Computed values

Formula	Symmetry	System	Theory	Remark	Conduction-band effective mass [m_0]
CsBrF6 (cesium hexafluorobromate)	R-3m, rhombohedral	-	DFT-PBEsol	doubtful	2.04
AgAuSrO2	C2/c, monoclinic	-	SCAN+rVV10	-	0.96
RuAsS	P2_1, monoclinic	-	DFT-r2SCAN	-	1.84
C7H4BrNO	P21	-	rVV10	doubtful	5.74
ScTlSe2O8	P-3m1, trigonal	-	MS0	-	0.63
SiH8	I-4m2, tetragonal	at 2 GPa	DFT (LDA)	-	0.50
ordered In0.5Al0.5N	Pca2_1, orthorhombic	on the lattice of GaAlN2	DFT-PBEsol	-	0.25
beta-oxygen (O)	-	+2% biaxial strain in the (0001) plane	r2SCAN+D3(BJ)	-	2.95